Relaxed structures from a DFT study of La on Hf's site next to a vacancy of O in HfZrO4 (Pc); polar orthorhombic phase, Hf and Zr in alternate (001) planes, on the O site with 2 Hf at 2.04 to 2.13 Å and 1 Zr at 2.17 Å

They can include metastable forms, forms that only their symmetry keeps from distorting, and reference structures, such as a clean host or a free molecule. Many lattices were held, and may come from another functional. Learned potentials proposed many of the starting structures, and made any amorphous part.

A supercell with the defect (23 Hf, 1 La, 95 O and 24 Zr atoms, charge -3), relaxed in r2SCAN:
143
Lattice="-5.2731 -10.1022 5.0861 -5.25 5.0511 -10.1482 5.2808 -5.0511 -10.1641" pbc="T T T"
Zr -0.129 -1.204 -17.764
O -1.342 -4.839 -16.489
O -1.394 0.187 -16.453
O -0.7 -2.194 -15.911
Hf -2.4 -6.189 -15.248
Hf 0.244 -3.876 -15.211
Hf -2.446 -1.194 -15.227
O -3.789 -5.207 -13.969
O -1.163 -4.831 -13.951
O -3.813 -0.188 -13.958
O -1.193 0.21 -13.956
O -1.9 -7.203 -13.434
O -4.557 -2.893 -13.41
O 0.726 -2.854 -13.397
O -1.931 -2.151 -13.405
O -4.489 -7.902 -13.125
Zr -2.77 -8.905 -12.681
Zr -5.436 -6.177 -12.749
Zr -0.11 -6.219 -12.689
Zr -2.761 -3.861 -12.68
Zr -0.137 -1.162 -12.706
Zr -2.77 1.19 -12.685
Zr 2.549 -3.726 -12.563
O 3.744 -5.033 -11.461
O -4.041 -10.282 -11.4
O -1.36 -9.902 -11.434
O -4.014 -5.248 -11.411
O 1.181 -5.218 -11.377
O -1.406 -4.863 -11.398
O -4.017 -0.206 -11.406
O -1.389 0.191 -11.405
O -0.702 -7.247 -10.862
O -3.336 -2.861 -10.855
O -5.953 -2.206 -10.87
O -0.709 -2.194 -10.873
O -5.988 -7.23 -10.847
O 1.913 -2.868 -10.754
O -3.328 2.167 -10.845
O -3.284 -7.966 -10.736
Hf -2.445 -11.246 -10.219
Hf 0.194 -8.963 -10.161
Hf -5.092 -8.91 -10.168
Hf -5.072 -3.897 -10.159
Hf -2.436 -1.174 -10.157
Hf 2.772 -6.276 -10.131
Hf -2.44 -6.237 -10.146
Hf 0.155 -3.886 -10.128
Hf -5.069 1.161 -10.15
O -3.847 -10.312 -8.902
O -1.233 -9.897 -8.898
O 1.383 -5.273 -8.872
O -3.827 -5.246 -8.887
O -6.445 -4.867 -8.882
O -1.213 -4.87 -8.868
O -3.807 -0.204 -8.88
O -6.419 0.157 -8.883
O -1.199 0.194 -8.892
O 3.946 -4.985 -8.803
O -1.915 -12.33 -8.594
O 0.693 -7.935 -8.363
O 3.343 -7.301 -8.351
O -7.164 -2.174 -8.359
O -1.923 -2.176 -8.358
O -4.59 -7.94 -8.324
O -7.206 -7.207 -8.322
O -1.942 -7.199 -8.303
O -4.55 -2.894 -8.342
O 0.681 -2.907 -8.299
O -4.565 2.147 -8.343
Zr -2.803 -8.929 -7.651
Zr 2.481 -8.969 -7.63
Zr -0.153 -6.267 -7.588
Zr -5.41 -6.231 -7.598
Zr -8.04 -3.866 -7.615
Zr -2.77 -3.872 -7.607
Zr 2.469 -3.9 -7.615
Zr -5.382 -1.188 -7.607
Zr -0.142 -1.178 -7.617
Zr -2.769 1.195 -7.62
Zr -0.318 -11.357 -7.53
O 1.276 -10.293 -6.396
O -1.41 -9.839 -6.352
O -9.212 -5.315 -6.38
O -4.031 -10.279 -6.346
O -4.02 -5.236 -6.338
O 1.227 -5.242 -6.318
O -1.398 -4.866 -6.318
O -6.631 -4.83 -6.33
O -4.009 -0.182 -6.323
O -1.404 0.194 -6.324
O -8.506 -2.769 -5.867
O -3.364 -7.9 -5.795
O 1.901 -7.915 -5.797
O -0.71 -7.26 -5.754
O -5.993 -7.237 -5.79
O -3.332 -2.846 -5.799
O 1.915 -2.85 -5.787
O -5.925 -2.154 -5.772
O -0.714 -2.195 -5.798
O -3.377 2.226 -5.849
La -0.016 -13.73 -5.074
Hf -2.372 -11.245 -5.078
Hf 0.179 -9.029 -5.094
Hf -5.083 -8.931 -5.085
Hf -7.747 -6.186 -5.083
Hf -2.435 -6.248 -5.072
Hf -5.071 -3.864 -5.084
Hf 0.179 -3.866 -5.074
Hf -2.444 -1.152 -5.042
O -3.877 -10.3 -3.803
O -1.313 -9.754 -3.769
O -3.83 -5.223 -3.841
O -6.465 -4.851 -3.829
O -1.185 -4.867 -3.814
O -3.812 -0.177 -3.791
O -1.156 0.154 -3.804
O -9.074 -5.281 -3.738
O -1.899 -12.346 -3.342
O -4.565 -7.916 -3.299
O -7.198 -7.224 -3.279
O -4.56 -2.877 -3.271
O 0.701 -2.887 -3.262
O -1.919 -2.214 -3.294
O -1.976 -7.162 -3.214
Zr -5.421 -6.225 -2.571
Zr -2.778 -3.883 -2.551
Zr -2.826 -8.91 -2.528
Zr -0.149 -6.256 -2.547
Zr -0.146 -1.182 -2.507
O -4.037 -5.257 -1.294
O -1.4 -4.861 -1.256
O -4.058 -10.273 -1.25
O -1.421 -9.904 -1.245
O -5.987 -7.251 -0.795
O -3.38 -2.871 -0.753
O -3.365 -7.905 -0.675
O -0.728 -2.23 -0.695
Hf -2.457 -11.27 0.005
Hf -5.116 -8.906 0.034
Hf -2.445 -6.224 -0.006
O -3.829 -10.273 1.241
O -3.783 -5.182 1.185
O -4.594 -7.944 1.871
